First-principles data

Crystal & Space group & System & Functional & Remark & Result \\
\hline
alpha-aluminium oxide & R-3c & Oᵢ–Hf(Al) pair, q = +2, point group C1 & r²SCAN & - & O-O bond distance at the defect site 1.380 Å; net μ_spin 1 μB \\
clean (10-10)-oriented GaN surface & - & O atom (bonded to O, and to N of the surface) of intact adsorbed O3, θ = 1.01 nm⁻² & r²SCAN+rVV10 & at best metastable, as a reacted form is lower & internuclear distance of the oxygen-oxygen bond 1.49 Å; interatomic distance of the O-N bond (adsorbate to substrate) 1.44 Å; height relative to the topmost heavy atom of the surface before adsorption 1.3 Å \\
hafnium zirconate & Pc & Oᵢ–Oᵢ pair, polar orthorhombic phase, alternating Hf and Zr (001) planes, 0 charge state, 3-fold coordinated O site, C1 symmetry & PBEsol at r²SCAN's lattice & the structure may be metastable in r2SCAN & minimum O-O bond distance at the defect site 1.450 Å; bond length O–O, 2nd shortest at the defect 1.454 Å \\
α-cristobalite SiO2(101) with 4.9 single silanols per nm² & - & O atom (in C4H10AlO3; bonded to O and C) of the adsorbed product of the step O-AlEt2* + O3 → O-AlEt(OOOEt)* (earlier: AlEt3 monomer binds at O-H and loses Et as C2H6), coverage 0.61 per nm² & r²SCAN+rVV10 & the product may have lower forms & internuclear distance of the oxygen-oxygen bond 1.43 Å; O-C bond distance 1.43 Å; height relative to the topmost heavy atom of the surface before adsorption 1.8 Å \\
bixbyite In₂O₃ exposing an adsorbate-free (111) plane & - & O atom (in HO2; bonded to O, and to 2 In of the surface) of reacted H2O2 (split into HO2 (on In) and H (on O)), θ = 0.56 nm⁻² & r²SCAN+rVV10 & other products may be lower & internuclear distance of the oxygen-oxygen bond 1.47 Å; distance from O to the nearest surface In atom 2.32 Å; d_max(O–In_surf) 2.40 Å; height relative to the topmost heavy atom of the surface before adsorption 0.4 Å \\
monoclinic zirconium oxide & P2₁/c & Oᵢ–Ge(Zr) pair, C1-symmetric defect at the 4-fold O site, q = 0 & RPBE at r²SCAN's lattice & the structure may be metastable in r2SCAN & O-O bond distance at the defect site 1.444 Å \\
fully NH-covered TiN(111), with NH on the N sites that continue the bulk lattice & - & O atom (in HO2; bonded to O, and to Ti of the surface) of reacted O3 (split into HO2 (with H from the slab, on Ti) and O (on Ti)), θ = 1.08 nm⁻² & r²SCAN+rVV10 & an idealized termination; other products may be lower & internuclear distance of the oxygen-oxygen bond 1.46 Å; interatomic distance of the O-Ti bond (adsorbate to substrate) 1.93 Å; height relative to the topmost heavy atom of the surface before adsorption 2.6 Å \\